{"formula": "Ta2TiHfGe2", "sg": "P4mm", "xc": "mBEEF", "average DOS within approximately ±0.4 eV of the Fermi level [states/eV per atom]": 0.471, "enthalpy of mixing ΔH_mix from the P4/nmm end members HfTaGe and TiTaGe [meV per atom]": 9.201}
{"formula": "AuAgTi6", "sg": "Pm-3", "xc": "PET-MAD-S 1.6 (machine-learned potential)", "B0 [GPa]": 125}
{"formula": "GaInS2", "sg": "C2/c", "xc": "WC", "electron effective mass [m0]": 0.30}
{"formula": "CrCoN2", "sg": "P63mc", "case": "on the lattice of CoMoN2", "xc": "DFT-r2SCAN", "average DOS within approximately ±0.2 eV of the Fermi level [states/eV per atom]": 0.324, "spin polarisation in the vicinity of the Fermi level [%]": -35.29, "largest local magnetic moment (spin contribution) [Bohr magnetons]": 2.219}
{"formula": "In2Al2N2PAs", "sg": "Pmm2", "case": "+2% biaxial strain in the (100) plane, other dimensions held", "xc": "DFT-HSE06", "remark": "without LO-TO splitting", "highest Γ-point phonon frequency [cm⁻¹]": 522}
{"formula": "Ti3S2Se4", "sg": "P3m1", "xc": "r²SCAN+D3(BJ)", "average DOS within approximately ±0.2 eV of the Fermi level [states/eV per atom]": 0.203}
{"formula": "antiperovskite SnSr3O", "sg": "Pm-3m", "case": "+0.8% uniaxial strain along [001]", "xc": "optPBE-vdW", "E_strained − E_unstrained [meV per atom]": 0.357, "uniaxial stress (tension positive) [GPa]": 0.598}
{"formula": "AgPtZr4", "sg": "P4/mmm", "xc": "EAM (force field)", "remark": "without LO-TO splitting", "highest Γ-point phonon frequency [cm⁻¹]": 187}
{"formula": "Be4SO3", "sg": "Amm2", "xc": "SevenNet-0 (machine-learned potential)", "cell volume per atom [Å3/atom]": 9}
{"formula": "Al2Ga3AsSb4", "sg": "R3m", "case": "-1.6% uniaxial strain along [0001]", "xc": "DFT-r2SCAN", "E_strained − E_unstrained [meV per atom]": 2.371, "uniaxial stress (tension positive) [GPa]": -1.697}
{"formula": "Ga3Ni3Ir3Mg2Li", "sg": "Imm2", "xc": "BEEF-vdW", "E_form [eV per atom]": -0.4}
{"formula": "BiInScO2", "sg": "I4mm", "xc": "DFT-HSE06", "average DOS within approximately ±0.2 eV of the Fermi level [states/eV per atom]": 0.163}